Simulation summary

At the WC level, the (001) FeSi-type CrSi surface (9.1 Å thick film) (remark: doubtful) shows a WF of 4.33 eV. Measurements on CrSi (P213) find a work function of 3.47 eV (298 K).